Calculated properties

| formula | space group | system | method | remark | result |
|---|---|---|---|---|---|
| LuPd2Ge | No. 62 | r²SCAN geometry, cell setting with c < b < a | LAK + Boltzmann transport with a constant relaxation time | the same calculation in r2SCAN missed its lab check on Hall coefficients for a constant mean free path | ordinary Hall effect (OHE) coefficient in a weak a-axis magnetic field at 295 K (negative for electrons) -12.2 ×10⁻¹⁰ m³/C; ordinary R_H (B ∥ b, B → 0, 295 K) -3.76 ×10⁻¹⁰ m³/C; normal Hall coefficient at 295 K in a weak magnetic field parallel to c (negative for n-type conduction) -7.97 ×10⁻¹⁰ m³/C; ordinary Hall coefficient R_0 in the weak-field limit at 295 K, averaged over directions (negative for electron-like carriers) -7.98 ×10⁻¹⁰ m³/C |
| 4H-SiC (P63mc) doped with phosphorus to 1.3×10²¹ cm⁻³ (2.78% of the silicon sites) | - | neutral impurity under periodic boundary conditions, cubic-like (k) site surrounded by 4 C, site-symmetry group 3m, cell held at the undoped r2SCAN lattice, without spin-orbit coupling | TASK on r2SCAN geometries | not checked against measurements; another form is close in energy, and other methods may prefer it | electron–dopant scattering potential (rms matrix element × cell volume) for states 0.79 Å⁻¹ apart and 0.40 eV from the band edge 26 eV Å³ |